Computed values

- F interstitial at the Σ5 (310)[001] symmetric tilt grain boundary in CsCl-type RhAl, one solute atom per 0.84 nm²: RPBE (remark: not checked against measurements) lowest segregation energy relative to an interstitial site in bulk RhAl (negative = favored) -2.94 eV